Calculated properties

Within PBEsol, Sc/H co-substituted polar orthorhombic HfO2, Sc at 6.25% of the cation sublattice and H at 3.12% of the anion sublattice (stress-free boundary conditions, one quasirandom Hf30Sc2O62H2 simulation cell, whole-cell polarization switching that swaps polar and spacer layers) (remark: not checked against measurements; another path to the same state is lower) is found to have a ferroelectric switching energy barrier of 99.9 meV per formula unit.
wurtzite ZnS doped with 4.17% Ca on the cation sites (cell relaxed to zero stress, single Zn46Ca2S48 SQS, lowest-energy polarization inversion path found with no imposed uniformity, 48 f.u.) was studied in LDA (remark: not checked against measurements), where its ferroelectric switching energy barrier equals 79.9 meV per formula unit.
Within HSE06 on r2SCAN+rVV10 geometries, wurtzite AlN with Si on 2.08% of the cation sites and C on 2.08% of the anion sites (no applied stress, one quasirandom Al47SiCN47 supercell, single-domain homogeneous reversal by way of the h-BN-type structure) (remark: not checked against measurements) is found to have a ferroelectric switching energy barrier of 233.5 meV per formula unit.
Within r2SCAN, HfO2 (polar orthorhombic Pca2₁) doped with In on 6.25% of the cation sublattice and charge-balanced by vacancies on 1.56% of O sites ((111) epitaxial film, -2% biaxial strain, alloy modeled by one Hf30In2O63 SQS, polarization reversal of 32 formula units along the lowest path found without constraints) (remark: not checked against measurements) is found to have a ferroelectric switching energy barrier of 31.8 meV per formula unit.
polar orthorhombic Hf0.75Zr0.25O2 (space group 29) with a cation-site Si fraction of 3.12% (stress-free boundary conditions, one quasirandom Hf23Zr8SiO64 simulation cell, whole-cell polarization switching that swaps polar and spacer layers) was studied in r2SCAN (remark: not checked against measurements; another path to the same state is lower), where its ferroelectric switching energy barrier equals 42.2 meV per formula unit.
Sr,Ta-codoped polar orthorhombic ZrO2 (Pca2₁) with 3.12% Sr and 6.25% Ta on the cation sites (no applied stress, one quasirandom Zr29Ta2SrO64 supercell, single-domain homogeneous reversal, Pbcm-mediated, O crossing from one side of the cation planes to the other) was studied in LDA (remark: not checked against measurements), where its ferroelectric switching energy barrier equals 126.1 meV per formula unit, its total energy change on polarization reversal with the dopant configuration frozen equals 0.4 meV per formula unit and its spontaneous polarisation along c, taken as half the switched charge equals 65.9 μC cm⁻².
polar orthorhombic (Pca21) ZrO2 ((011) film at -2% biaxial strain, uniform polarization reversal with the polar and spacer layers swapping roles) was studied in HSE06 on r2SCAN+rVV10 geometries (remark: not checked against measurements), where its ferroelectric switching energy barrier equals 32.8 meV per formula unit.
Within PBEsol, polar orthorhombic HfO2 (space group 29) with a cation-site Ti fraction of 12.5% ((001) thin film, in-plane biaxial strain 0%, one Hf28Ti4O64 quasirandom supercell, homogeneous ferroelectric switching along the polar/spacer layer-exchange path) (remark: not checked against measurements) is found to have a ferroelectric switching energy barrier of 33.5 meV per formula unit, a total energy change on polarization reversal with the dopant configuration frozen of -0.2 meV per formula unit and a spontaneous polarisation along c, taken as half the switched charge of 54.5 μC cm⁻².
Within LDA, wurtzite Al0.67Sc0.33N doped with 16.7% Y on the cation sites (biaxially strained (-3%) (0001) film, single Al24Sc16Y8N48 SQS, coherent polarization reversal through the layered hexagonal phase) (remark: not checked against measurements) is found to have a ferroelectric switching energy barrier of 255.9 meV per formula unit and a total energy change on polarization reversal with the dopant configuration frozen of -0.3 meV per formula unit.
Ba,Nb-codoped polar orthorhombic Hf0.5Zr0.5O2 (Pca2₁) with 6.25% Ba and 12.5% Nb on the cation sites (cell relaxed to zero stress, single Hf13Zr13Nb4Ba2O64 SQS, lowest-energy polarization inversion path found with no imposed uniformity, 32 f.u.) was studied in PBEsol (remark: not checked against measurements; the saddle is unconfirmed), where its ferroelectric switching energy barrier equals 10.9 meV per formula unit.
Within r2SCAN+rVV10, Al,Ta-codoped polar orthorhombic ZrO2 (Pca2₁) with 6.25% Al and 6.25% Ta on the cation sites ((001)-oriented film at -2% epitaxial strain, biaxial, one Zr28Al2Ta2O64 special quasirandom structure, uniform switching through the Pbcm phase, oxygen ions passing through the cation planes) (remark: not checked against measurements) is found to have a ferroelectric switching energy barrier of 108.8 meV per formula unit, a total energy change on polarization reversal with the dopant configuration frozen of 0.9 meV per formula unit and a spontaneous polarisation along c, taken as half the switched charge of 69.8 μC cm⁻².
polar orthorhombic (Pca21) Hf0.5Zr0.5O2 with Mg on 6.25% of the cation sites and compensating vacancies on 3.12% of the O sites ((001) film at +2% biaxial strain, one quasi-random Hf15Zr15Mg2O62 cell, lowest unconstrained path found for polarization reversal in 32 formula units) was studied in r2SCAN (remark: not checked against measurements), where its ferroelectric switching energy barrier equals 17.8 meV per formula unit.
Within HSE06 on r2SCAN+rVV10 geometries, wurtzite GaN alloyed with Mg and W at 12.5% and 4.17% of the cation sites, respectively (no applied stress, one quasirandom Ga40Mg6W2N48 supercell, single-domain homogeneous reversal by way of the h-BN-type structure) (remark: not checked against measurements) is found to have a ferroelectric switching energy barrier of 338.6 meV per formula unit.
Within r2SCAN+rVV10, HfO2 (polar orthorhombic Pca2₁) doped with Be on 3.12% of the cation sublattice and charge-balanced by vacancies on 1.56% of O sites ((111) epitaxial film, 0% biaxial strain, alloy modeled by one Hf31BeO63 SQS, polarization reversal of 32 formula units along the lowest path found without constraints) (remark: not checked against measurements) is found to have a ferroelectric switching energy barrier of 48.2 meV per formula unit.
Within LDA, Sc/H co-substituted polar orthorhombic ZrO2, Sc at 3.12% of the cation sublattice and H at 1.56% of the anion sublattice (zero external stress, single Zr31ScO63H SQS cell, concerted ferroelectric switching via tetragonal geometry) (remark: not checked against measurements) is found to have a ferroelectric switching energy barrier of 37.4 meV per formula unit, a total energy change on polarization reversal with the dopant configuration frozen of 3.1 meV per formula unit and a spontaneous polarisation along c, taken as half the switched charge of 55.0 μC cm⁻².
Within r2SCAN, wurtzite Al0.67Sc0.33N with 4.17% of the anions replaced by P (no applied stress, one quasirandom Al32Sc16P2N46 supercell, single-domain homogeneous reversal by way of the h-BN-type structure) (remark: not checked against measurements) is found to have a ferroelectric switching energy barrier of 161.8 meV per formula unit, a total energy change on polarization reversal with the dopant configuration frozen of 2.8 meV per formula unit and a spontaneous polarisation along c, taken as half the switched charge of 109.5 μC cm⁻².
Within r2SCAN+rVV10, wurtzite Zn0.67Mg0.33O doped with 4.17% Ca on the cation sites (no applied stress, one quasirandom Zn30Mg16Ca2O48 supercell, single-domain homogeneous reversal by way of the h-BN-type structure) (remark: not checked against measurements) is found to have a ferroelectric switching energy barrier of 46.0 meV per formula unit, a total energy change on polarization reversal with the dopant configuration frozen of 0.4 meV per formula unit and a spontaneous polarisation along c, taken as half the switched charge of 79.9 μC cm⁻².
Ge,Ti-codoped polar orthorhombic ZrO2 (Pca2₁) with 6.25% Ge and 6.25% Ti on the cation sites (cell relaxed to zero stress, single Zr28Ge2Ti2O64 SQS, lowest-energy polarization inversion path found with no imposed uniformity, 32 f.u.) was studied in r2SCAN (remark: not checked against measurements; the polar phase is strongly distorted; the path passes a structure below both polar states), where its ferroelectric switching energy barrier equals 0.4 meV per formula unit.
Within r2SCAN, wurtzite AlN alloyed with Mg and Hf at 16.7% and 16.7% of the cation sites, respectively ((0001) epitaxial film, -3% biaxial strain, alloy modeled by one Al32Mg8Hf8N48 SQS, polarization reversal of 48 formula units along the lowest path found without constraints) (remark: not checked against measurements) is found to have a ferroelectric switching energy barrier of 66.3 meV per formula unit.
Hf0.5Zr0.5O2 (polar orthorhombic Pca2₁) doped with Sr on 6.25% of the cation sublattice and charge-balanced by vacancies on 3.12% of O sites ((001) thin film, in-plane biaxial strain -2%, one Hf15Zr15Sr2O62 quasirandom supercell, homogeneous ferroelectric switching along the polar/spacer layer-exchange path) was studied in r2SCAN (remark: not checked against measurements), where its ferroelectric switching energy barrier equals 69.8 meV per formula unit, its total energy change on polarization reversal with the dopant configuration frozen equals 66.4 meV per formula unit and its spontaneous polarisation along c, taken as half the switched charge equals 49.8 μC cm⁻².
Within PBEsol, Hf0.25Zr0.75O2 (polar orthorhombic Pca2₁) doped with Y on 12.5% of the cation sublattice and charge-balanced by vacancies on 3.12% of O sites (stress-free boundary conditions, one quasirandom Zr21Hf7Y4O62 simulation cell, whole-cell polarization switching that swaps polar and spacer layers) (remark: not checked against measurements; a more distorted form of the stress-free polar phase is lower) is found to have a ferroelectric switching energy barrier of 29.5 meV per formula unit, a total energy change on polarization reversal with the dopant configuration frozen of 24.3 meV per formula unit and a spontaneous polarisation along c, taken as half the switched charge of 41.4 μC cm⁻².
Within LDA, wurtzite GaN alloyed with Ca and Si at 16.7% and 16.7% of the cation sites, respectively ((0001) epitaxial film, 0% biaxial strain, alloy modeled by one Ga32Ca8Si8N48 SQS, polarization reversal of 48 formula units along the lowest path found without constraints) (remark: not checked against measurements) is found to have a ferroelectric switching energy barrier of 86.5 meV per formula unit.
wurtzite Al0.67Sc0.33N with C on 2.08% of the anion sites and O on 2.08% of the anion sites (stress-free, one quasi-random Al32Sc16CN46O cell, uniform polarization reversal through the layered hexagonal structure) was studied in LDA (remark: not checked against measurements), where its ferroelectric switching energy barrier equals 46.1 meV per formula unit, its total energy change on polarization reversal with the dopant configuration frozen equals 8.9 meV per formula unit and its spontaneous polarisation along c, taken as half the switched charge equals 104.7 μC cm⁻².
wurtzite GaN alloyed with Li and Zr at 12.5% and 25% of the cation sites, respectively (no applied stress, one quasirandom Ga30Zr12Li6N48 supercell, single-domain homogeneous reversal by way of the h-BN-type structure) was studied in r2SCAN (remark: not checked against measurements), where its ferroelectric switching energy barrier equals 155.1 meV per formula unit, its total energy change on polarization reversal with the dopant configuration frozen equals -3.2 meV per formula unit and its spontaneous polarisation along c, taken as half the switched charge equals 108.8 μC cm⁻².
polar orthorhombic (Pca21) ZrO2 with Ga on 6.25% of the cation sites and compensating vacancies on 1.56% of the O sites ((111) film at -1% biaxial strain, one quasi-random Zr30Ga2O63 cell, uniform polarization reversal with the polar and spacer layers swapping roles) was studied in r2SCAN (remark: not checked against measurements; the polar phase is strongly distorted), where its ferroelectric switching energy barrier equals 18.8 meV per formula unit, its total energy change on polarization reversal with the dopant configuration frozen equals 15.7 meV per formula unit and its spontaneous polarisation along c, taken as half the switched charge equals 35.5 μC cm⁻².
Pca2_1 ZrO2:Mg with 3.12% Mg on the cation sublattice and 1.56% compensating plus 3.12% uncompensated V_O on the O sublattice (stress-free boundary conditions, one quasirandom Zr31MgO61 simulation cell, whole-cell polarization switching that swaps polar and spacer layers) was studied in r2SCAN+rVV10 (remark: not checked against measurements), where its ferroelectric switching energy barrier equals 37.5 meV per formula unit, its total energy change on polarization reversal with the dopant configuration frozen equals 29.1 meV per formula unit and its spontaneous polarisation along c, taken as half the switched charge equals 47.2 μC cm⁻².
Within LDA, ferroelectric orthorhombic HfO2 (space group Pca21) with 1.56% of the anion sites occupied by Se (Hf32O63Se cell at zero stress, coherent polarization reversal in which polar layers become spacers and vice versa) (remark: not checked against measurements) is found to have a ferroelectric switching energy barrier of 116.0 meV per formula unit, a total energy change on polarization reversal with the dopant configuration frozen of 29.6 meV per formula unit and a spontaneous polarisation along c, taken as half the switched charge of 55.4 μC cm⁻².
HfO2 (polar orthorhombic Pca2₁) doped with Y on 6.25% of the cation sublattice and charge-balanced by vacancies on 1.56% of O sites ((111) thin film, in-plane biaxial strain -3%, one Hf30Y2O63 quasirandom supercell, homogeneous ferroelectric switching along the polar/spacer layer-exchange path) was studied in r2SCAN+rVV10 (remark: not checked against measurements), where its ferroelectric switching energy barrier equals 48.9 meV per formula unit, its total energy change on polarization reversal with the dopant configuration frozen equals 18.5 meV per formula unit, its spontaneous polarisation along c, taken as half the switched charge equals 54.6 μC cm⁻² and its out-of-plane spontaneous polarisation equals 32.9 μC cm⁻².
Within PBEsol, Al,Nb-codoped polar orthorhombic HfO2 (Pca2₁) with 6.25% Al and 6.25% Nb on the cation sites ((001)-oriented film at -2% epitaxial strain, biaxial, one Hf28Al2Nb2O64 special quasirandom structure, uniform switching through the Pbcm phase, oxygen ions passing through the cation planes) (remark: not checked against measurements) is found to have a ferroelectric switching energy barrier of 136.6 meV per formula unit, a total energy change on polarization reversal with the dopant configuration frozen of 1.8 meV per formula unit and a spontaneous polarisation along c, taken as half the switched charge of 70.7 μC cm⁻².
Within HSE06 on r2SCAN+rVV10 geometries, polar orthorhombic (Pca21) ZrO2 with S on 1.56% of the anion sites (stress-free, Zr32O63S cell, uniform polarization reversal with the polar and spacer layers swapping roles) (remark: not checked against measurements; the saddle didn't fully converge; the band's highest image may be no saddle) is found to have a ferroelectric switching energy barrier of 48.6 meV per formula unit.
polar orthorhombic (Pca21) Hf0.5Zr0.5O2 with Er on 6.25% of the cation sites and compensating vacancies on 1.56% of the O sites ((001) film at +2% biaxial strain, one quasi-random Hf15Zr15Er2O63 cell, uniform polarization reversal with the polar and spacer layers swapping roles) was studied in r2SCAN (remark: not checked against measurements; probably an upper bound), where its ferroelectric switching energy barrier equals 9.6 meV per formula unit.
Hf0.75Zr0.25O2 (polar orthorhombic Pca2₁) doped with Al on 6.25% of the cation sublattice and charge-balanced by vacancies on 1.56% of O sites (no applied stress, one quasirandom Hf23Zr7Al2O63 supercell, single-domain homogeneous reversal, Pbcm-mediated, O crossing from one side of the cation planes to the other) was studied in HSE06 on r2SCAN+rVV10 geometries (remark: not checked against measurements), where its ferroelectric switching energy barrier equals 177.2 meV per formula unit.